Simulation summary

Task: estimate the DFT-PBEsol result for Al at the Σ13 (431) symmetric tilt grain boundary about [-111] in bcc Mo (1 solute atom per 1.01 nm²) (remark: the same calculation in r2SCAN missed its lab check).
Answer: minimum segregation energy over all sites, relative to a substitutional site in bulk Mo (negative if bound) -0.10 eV